First-principles data

Q: What does one-shot HSE06 on r2SCAN+rVV10 orbitals and geometries give for a freestanding (111)-oriented HfO2 thin film 5 cation layers thick, cut from the ferroelectric orthorhombic Pca2_1 phase (polar axis c, in-plane lattice relaxed, with areas as cut, with 1 × (OH⁻ added on the positive face and H⁺ added on the negative face) per 45 Å² cell) (remark: not checked against measurements; sensitive to the arrangement of H)?
A: The shift in bulk-based ionization potential from the bare-slab value (averaged over both surfaces) is -0.77 eV.